Ga₄AsSb₃ (Cm, #8), (0 1 0) facet, 6.4 Å film by r²SCAN -> average nearest-neighbor distance 2.550 angstrom, film thickness (nucleus to nucleus) 4.894 angstrom, shortest interatomic distance d_min 2.429 angstrom
gallium aluminum arsenide (Ga₂AlAs₃) (P3m1, #156), neutral Al vacancy, 54-atom cell, from the pure elements by SevenNet-l3i5 (machine-learned potential) -> formation energy E_f 2.35 eV
hafnium titanium carbide (Hf₃TiC₄) (R3̄m, #166), neutral Hf vacancy (site 2 of 2), 32-atom cell, from the pure elements by LDA -> formation energy E_f 10.13 eV
CdMg3SeTe2S (Pmm2) by PET-MAD-S 1.6 (machine-learned potential) -> bulk modulus 43 GPa
Zr₂GeSi₃ (C2/m, #12) by PET-OMat-S (machine-learned potential) -> ΔEf -0.64 eV atom⁻¹
tantalum tungsten molybdenum sulfide (Ta₂WMoS₈) (Pmm2, #25) by PBE+D3(BJ) -> density of states N(E) averaged over approximately EF ± 0.4 eV 0.417 states/eV per atom
lead tin oxide (PbSn₃O₈) (Cmmm, #65), (0 1 0) facet, 10.4 Å film by GGA-PBE -> VBM depth below vacuum 7.20 eV
molybdenum rhenium sulfide (Mo₃ReS₈) (Pmm2, #25), neutral S vacancy (site 2 of 4), 24-atom cell, from the pure elements by PBE+D3(BJ) -> formation energy E_f 1.98 eV
SnSi₂O₆ (C2, #5), P substitutional on O (site 2 of 3), 1 in 24 by revPBE -> total magnetization of the cell 1 Bohr magnetons, maximum site-projected spin moment 0.736 Bohr magnetons
TiYSrB₂O₇ (R3, #146) by SevenNet-0 (machine-learned potential) -> bulk modulus 64 GPa
Sr2H3I (P-3m1), neutral I vacancy, 24-atom cell, from the pure elements by SevenNet-l3i5 (machine-learned potential) -> formation energy E_f 2.80 eV
chromium manganese arsenide (CrMnAs₂), (010) slab, about 12 Å thick (on the ordered crystal's own axes), with V for the outermost Cr by revPBE -> net spin moment 0.90 Bohr magnetons per atom